[r²SCAN] amorphous SiO2/largely crystalline HfO2 with an oxide layer whose cations are 75% Ti and 25% Be (remark: a learned potential made the glass): threshold voltage shift = -0.066 V, thickness increment Δt = 2.109 Å, energy per cation relative to the crystalline oxide = 0.239 eV